Simulation summary

| compound | space group | functional | result |
|---|---|---|---|
| Ta2NbSe4 | C2/m | r2SCAN | calculated energy gap including spin-orbit interaction 0.00 eV |
| YCu2Ge2 | I4/mmm, tetragonal | r2SCAN | interband ε_2 at 3 eV 13; interband ε_2 at 5 eV 9.4 |